According to DFT-r2SCAN, an H atom (neighbours Zn at 1.53 Å (which has 3 O), In at 2.39 Å (6 O); nearest O at 2.49 and 2.52 Å) at an O vacancy holding one H (charge -1; as H on metal; the missing O was bonded to 2 In and 1 Zn; nearest metals In at 1.6 Å, In at 1.8 Å, Zn at 2.2 Å, Zn at 2.6 Å and In at 3.4 Å) in amorphous InGaZnO4 of low density (5.24 g/cm³) (remark: such values missed their lab check, which had only other elements; a learned potential made the glass; metals trap two of the electrons, and in HSE06 such forms are almost never as stable as charge +1) has a NQCC C_Q for ²H of 0.076 MHz and an asymmetry parameter of the nuclear quadrupole interaction of 0.12.

According to rev-vdW-DF2, an adlayer of atomic N on Sc/Si-terminated ScSi(010) (axes c < a < b) (1.16 nm² cell) (remark: the surface itself rearranges; at best metastable in rev-vdW-DF2; lies above a mixture of thinner and denser layers in rev-vdW-DF2) has a φ (coverage 10.3 nm⁻²) of 3.38 eV and a Bader net charge per adsorbed species (mean) at 10.3/nm² of -2.01 e.

According to rev-vdW-DF2//r²SCAN+rVV10, TiCl4 adsorbed on bare TiN(100) (1.16 nm² cell) (remark: not checked against measurements) has an adsorption energy for molecular (undissociated) adsorption, negative if favourable of -3.84 eV.

At the optB88-vdW//rev-vdW-DF2 level, the reaction Al(CH3)(Cp)* → Al(Cp)* + CH3* on Al-terminated θ-CuAl2(001) (remark: this method puts whole depositions too far uphill; a bond is so stretched that an adsorbate may be little more than its pieces) shows a reaction energy for separately adsorbed reactants and products of 0.06 eV.

At the PBEsol on rescaled r²SCAN geometries level, a free-standing 1.24 nm thick (111) film of Cu in Fm-3m (6 atomic layers, with 9 O atoms/nm² adsorbed in an ordered layer on the top face, 300 K, current along [1-21]) (remark: not checked against measurements; functionals differ widely on its moments) shows a conductance per unit width in the ballistic limit (Fermi energy shifted by -0.2 eV) of 12.6 G₀/nm, a conductance per unit width in the ballistic limit (Fermi energy shifted by -0.1 eV) of 13.4 G₀/nm, a conductance per unit width in the ballistic limit (Fermi energy shifted by +0.1 eV) of 13.6 G₀/nm and a conductance per unit width in the ballistic limit (Fermi energy shifted by +0.2 eV) of 15.5 G₀/nm.

At the transition-state theory on ωB97M-V//r²SCAN+rVV10 with a CCSD(T) cluster correction level, the etch step (*Si)2(*SiH)SiF + HCl(g) → (*Si)2SiClF + *SiH2 (HCl breaking the Si-Si dimer bond) on dimer-reconstructed Si(100)-(2×1) surface with each dimer atom capped by one H (surface unit cell of 1.18 nm²) (remark: r2SCAN+rVV10 missed its lab check on barriers) shows a log10 of the reaction rate per free site (s⁻¹) from the gas at 1 Torr and 25 °C of -20.3, a log10 of the reaction rate per free site (s⁻¹) from the gas at 1 Torr and 250 °C of -10.3, a log10 of the reaction rate per free site (s⁻¹) from the gas at 1 Torr and 600 °C of -4.8, a base-10 logarithm of the forward rate constant in s⁻¹ at 25 °C, with the adsorbed state as the initial state of -14.4 and a base-10 logarithm of the forward rate constant in s⁻¹ at 250 °C, with the adsorbed state as the initial state of -3.0.

According to ωB97M-V//ωB97X-D3(BJ), the InCl3⁻ + H2O channel of dissociative attachment to InCl3(OH2) in the gas phase (remark: not checked against measurements) has a minimum energy thermochemically required for the reaction at 0 K of -1.61 eV.

At the PBE0-D3(BJ)//ωB97X-D3(BJ) level, the gas-phase dissociative electron attachment e⁻ + SiMe2(SH) → SiMe(SH) + CH3⁻ (remark: not checked against measurements) shows a minimum energy thermochemically required for the reaction at 0 K of 2.42 eV.

According to rev-vdW-DF2, scission of a ring bond in cyclo[C(CH3)(O)CHCHCHCH]*, yielding CH3C(O)CHCHCHCH*, on Ir(111) (remark: not checked against measurements) has a reaction energy for separately adsorbed reactants and products of -0.12 eV.

At the r²SCAN-D4//ωB97X-D3(BJ) level, gaseous SiHF2 (name: difluorosilyl radical) (remark: not checked against measurements) shows a vertical ionisation energy (VIE) of 9.75 eV, a vertical electron affinity EA_v of 0.88 eV and a VDE (anion) of 2.06 eV.

At the HSE06 ΔSCF level, an O atom (bonded to 2 Si at 1.65 to 1.66 Å with an angle of 140°; 1.7 Å from the defect's centre; at the Si/SiO2 interface at the channel's lower face) at a Si dangling bond (backed by two Si and one O) (charge 0; spin moment 1 μB; 0.4 Å into the Si from the Si/SiO2 interface at the channel's lower face) in a stack of lanthanum-doped HfO2/SiO2 on (001) silicon (remark: atoms' shifts narrowly missed their lab check; one small model of the interface; the mean of any spin-split line) shows a ΔBE of O 1s (reference: mean line inside the a-SiO2 on top of the channel, defect absent) of -1.32 eV.

At the r²SCAN-D4//ωB97X-D3(BJ) level, the reactant complex (RC) for the abstraction Ga(CH3)3(g) + OH(g) → Ga(CH2)(CH3)2(g) + H2O(g) (spin doublet) (remark: not checked against measurements) shows a H(298 K) − ΣH(free reactants, 298 K) of -175.2 kJ/mol.

At the PBEsol + defect scattering theory level, a Co atom occupying a Si lattice site (CoSi) in orthorhombic titanium disilicide (TiSi2) in #70 (cell axes in order of increasing length a, b, c) (remark: not checked against measurements; it's magnetic in only some functionals) shows an average residual resistivity per at.% over crystal directions, dilute limit of 35.0 μΩ cm per at.%.

According to DFT-PBEsol, interstitial oxygen in a stack of amorphous SiO2 sandwiched between TiN(001) electrodes with 1.7 more O atoms per nm² (within the electrode, d = 2.2 Å from interface 1, 8.6×10¹³ cm^-2) (remark: one site in one model; the defect moves or rebonds away from this site; not checked against measurements) has a formation energy at the metal gate Fermi level, chemical potential from O2 molecules of -1.34 eV.

At the DFT-r2SCAN level, N-substituted o-ZrO2 (Pca2₁, polar) with N on 3.12% of anion sites and compensating vacancies on 1.56% of O sites (monodomain (111) film under -2% biaxial epitaxial strain, Zr32O61N2 cell, long axis along 1, polarization (relative to fluorite) along 3) (remark: not checked against measurements) shows an effective piezoelectric coefficient d33,f of a clamped film along the film normal of -3.58 pm/V.

According to DFT-r2SCAN, Zr substituting for Ni at the Σ5 (310)[001] symmetric tilt grain boundary in CsCl-type NiAl (one solute atom per 0.78 nm²) (remark: not checked against measurements; the host has moments that may be an artifact) has a change in ideal work of separation per segregant atom, Rice-Wang thermodynamic model, segregant remaining at its as-fractured site (negative if embrittling) of 0.06 eV, a change in work of separation per unit area (solute left in its as-cleaved position) of 0.01 J m⁻² and a FS segregation energy of the solute from a substitutional site in bulk NiAl, solute remaining at the site exposed by cleavage (negative = bound) of -2.61 eV.

At the PBEsol (partly with r²SCAN force constants) + T-matrix and Boltzmann transport level, substitutional vanadium in diamond-cubic germanium in #227 (charge state -1, 2 unpaired electrons, free-carrier scattering neglected, defect concentration 1 × 10²⁰ cm⁻³) (remark: the same calculation in r2SCAN missed its lab check on dopants that give free carriers; leaves out scattering by the defect's spin or reorientation; from a small supercell, whose images affect the defect strongly; the host's gap nearly or wholly closes in this functional) shows a relative lowering of the 300 K lattice thermal conductivity of 40 % and a 1/κ_defective − 1/κ_pristine at 300 K of 13 m K/kW.

According to transition-state theory on optB88-vdW//r²SCAN+rVV10, the reaction O-H* + MoO2Cl2 → O-MoO2Cl* + HCl at a full inhibitor layer of benzenethiol (bound by PhSH + OH* → C6H5S* + H2O; 2.7 per nm²), less one molecule per cell, on a-Al2O3 with a surface OH coverage of 7.2 per nm² (1.11 nm² surface unit cell, gas-phase pressure of 10 Pa) (remark: not checked against measurements; one patch of a glass that a learned potential made; the slab has a lower form; with estimated vibrations) has a base-10 logarithm of the unimolecular rate constant from the adsorbed state in s⁻¹ at 400 °C of 2.4.

According to CCSD(T)//ωB97X-D3(BJ), e + C2F5Cl → F + CF2ClCF2+ + 2e (dissociative ionization, gas phase) (parent molecule: chloropentafluoroethane) has a minimum energy thermochemically required for the reaction at 0 K of 14.29 eV.

According to PBEsol ΔSCF on r²SCAN+rVV10 geometries, a C atom (bonded to H, 2 C and Pt, and to Si of the surface) of intact adsorbed Pt(MeCp)Me3 on clean Si-Co-Si trilayer-terminated CoSi2(111) (adsorption density 0.91 nm⁻²) (remark: not checked against measurements) has a core-level C 1s binding-energy shift (relative to C bonded to H, 2 C and Pt in gaseous Pt(MeCp)Me3, 1.41, 1.43 and 2.33 Å from its heavy neighbours, after adding the adsorbate-free surface's work function) of -0.28 eV.

According to ωB97M-V//ωB97X-D3(BJ), the gas-phase reaction of NbCl5 with CH3CH(CH3)OH to form Nb(CH3CH(CH3)O)Cl4 by proton transfer and HCl elimination (remark: this method missed its lab check on activation energies) has a ΔH‡ (298 K, singlet path, vs. separated reactants) of -14.8 kJ/mol.

At the detailed balance with unit sticking on r²SCAN+rVV10//rev-vdW-DF2 level, CH3N(CH3)CHCHN(CH3)CH3 on Ni-terminated delta-Ni2Si(100) (axes b < a < c) (remark: the same calculation in rev-vdW-DF2 missed its lab check on binding energies) shows a log10(k_des/s⁻¹) at 200 °C of -9.5, a log10(k_des/s⁻¹) at 300 °C of -4.6 and a log10(k_des/s⁻¹) at 400 °C of -1.1.

According to scalar-relativistic MP2, a neutral Zr atom interacting with a neutral Pt atom in vacuum (lowest electronic state obtained, classical binary collision, repulsive part of the potential only, energy in the centre-of-mass frame) (remark: not checked against measurements; far from CCSD(T), as second order isn't enough) has a σMT(E = 100 eV) of 4.89 Å² and a σMT(E = 300 eV) of 3.31 Å².

According to r²SCAN+rVV10, one Ar atom in amorphous Si40O70 (SiOₓ, x = 1.75) (TS geometry at one supercell's bottleneck, ringed by 7 Si and 6 O atoms and centred 2.17 Å from the nearest atom of the empty host, with a closest Ar–O contact of 2.62 Å) (remark: the glass is a bond-switching model) has a Bader charge on Ar of -0.01 e, a maximum displacement d_max of any glass atom of 0.54 Å and a glass deformation energy E_def of 0.60 eV.

According to r²SCAN+rVV10//rev-vdW-DF2, the elementary step SiH3SiHSiH3* → SiH3SiH* + SiH3* on Si-terminated IrSi(011) (b < a < c setting) (remark: the same calculation in rev-vdW-DF2 missed its lab check; an adsorbate has partly split) has an Ea from the adsorbed reactant of 0.32 eV.

At the ωB97M-V//ωB97X-D3(BJ) level, the homogeneous gas reaction in which IrCl(CO)3 oxidatively adds Si2H6 to afford Ir(SiH3)2Cl(CO)3 (remark: this method missed its lab check on transition metals' reaction enthalpies) shows a reaction enthalpy ΔHr (298 K) of -110.2 kJ/mol, a ΔG of reaction at 100 °C and 1 bar of -47.8 kJ/mol, a ΔG of reaction at 200 °C and 1 bar of -30.4 kJ/mol, a ΔG of reaction at 300 °C and 1 bar of -13.2 kJ/mol and a ΔG of reaction at 400 °C and 1 bar of 4.0 kJ/mol.

According to RPBE//r²SCAN+rVV10, the removal of one surface atom as NH3(g) on GaN(0001) with 75% of the surface Ga atoms terminated by OH and 25% by H2O, after adsorption of 3.8 HF/nm² (surface unit cell of 1.05 nm²) (remark: not checked against measurements; a rebuilt layer, which a real surface needn't reach; an upper bound; the polar slab has an unscreened field; the starting surface has a lower form) has an E_rem, lowest value among the sites found, any ligands sourced from the surface of 1.02 eV.

According to r²SCAN+rVV10, an O atom (bonded to C, and to Hf of the surface; accepting an H bond from O) of intact adsorbed acetylacetone (enol) on clean m-HfO2(001) (adsorption density 0.95 nm⁻²) (remark: the surface is metastable, as it has a lower form; at best metastable, as a reacted form is lower; a bond of the surface opens) has an O-C bond distance of 1.36 Å, a d(O–Hf_surf) of 2.00 Å, a H···acceptor distance of the hydrogen bond accepted from O of 1.73 Å and a height above the topmost non-hydrogen atom of the adsorbate-free surface of 0.7 Å.

At the DFT-r2SCAN level, an H atom (neighbours Ga at 1.73 Å (which has 3 O), Zn at 1.84 Å (3 O); nearest O at 2.63 and 2.65 Å) at an O vacancy holding one H (charge 0; as H on metal; the missing O was bonded to 2 Ga and 2 Zn; nearest metals Ga at 1.6 Å, Ga at 1.7 Å, Zn at 2.1 Å, Zn at 2.4 Å and Zn at 2.9 Å) in amorphous gallium-zinc oxide (1:1 Ga:Zn) (remark: a learned potential made the glass; this form is never the stable one in HSE06) shows an integrated s spin density within the atom's PAW sphere of 0.067 electrons.

At the r²SCAN+rVV10 level, SiF4 on the unhydroxylated, clean rutile SnO2(110) slab (coverage 0.78 × 10¹⁴ cm⁻², molecular state) (remark: at best metastable, as a reacted form is lower in r2SCAN+rVV10) shows a shortest bond from adsorbate F to surface Sn of 2.15 Å, a shortest bond from adsorbate Si to surface O of 1.83 Å and a maximum adsorption-induced Si–F bond length change of 0.192 Å.

According to HSE06-D3//r²SCAN+rVV10, GeH2 adsorbed on α-cristobalite SiO2(101) with 4.9 single silanols per nm² (coverage 0.61 per nm², reacted: GeOH3 (with OH from the surface, on Si)) (remark: the same calculation in r2SCAN+rVV10 missed its lab check; other products may be lower) has a reactive adsorption energy relative to the gas-phase molecule (negative = exothermic) of -1.04 eV.

At the B2GP-PLYP-D3(BJ)//ωB97X-D3(BJ) level, the gas-phase dissociation TaF4(OiPr) → TaF4 + OiPr (remark: not checked against measurements) shows a bond dissociation energy (BDE) at 0 K of 4.91 eV.